First-principles data

formula; space group; case; method; remark; result
SrNb3O6; P63/mcm; -; r2SCAN; -; "density 5.43 g/cm³; E_hull (compound itself excluded from the hull) 12 meV per atom; cohesive energy per atom 6.68 eV per atom; DOS at EF 0.18 per eV per atom"
MnRh₂GaAl₃; No. 160; -; r2SCAN; -; K0 151 GPa
Na₄P₂Se₆; No. 2; -; derived from HSE06, and from the study of doping limits (r2SCAN+rVV10, against HSE06's band edges); -; width of the Fermi-level window between the doping limits 1.00 eV
Y₂₅Al₆Zr₃N₂₄; No. 164; -; r2SCAN; -; heat of formation -1.7 eV per atom
Sc₆HfZr₂; No. 38; -; PBEsol; -; K0 71 GPa
Y₂₃AgAl₈O₄₈; No. 1; -; HSE06; -; calculated electronic band gap 2.1 eV
ordered ThTe₁.₅Se₁.₅; No. 6; (001) slab; r2SCAN; -; surface energy 0.0 J m⁻²
Ti₇Rh₁₀Ga₃; No. 8; -; r2SCAN; -; K0 208 GPa
ordered CoAs₀.₂₅P₀.₇₅; No. 11; (001) slab; r2SCAN; on (001), next to Co; "DFT-r2SCAN reaction barrier for H₂ dissociation from the adsorbed molecular precursor 0.22 eV; r2SCAN transition-state energy for H₂ dissociation 0.02 eV"
In5Se; C2/m; (20-1) surface; RPBE; on the In side of (20−1), nearest to In; dissociative chemisorption energy of CO₂ with fragments on neighbouring sites at the RPBE level 1.07 eV
Sc₄Hf₃ZrFe₁₆; No. 35; (110) slab; r2SCAN; -; surface energy 2.4 J m⁻²
Mg2SnSiN4; Pc; -; r2SCAN+rVV10; -; "density 4.31 g/cm³; E_hull (compound itself excluded from the hull) 15 meV per atom; cohesive energy per atom 4.86 eV per atom"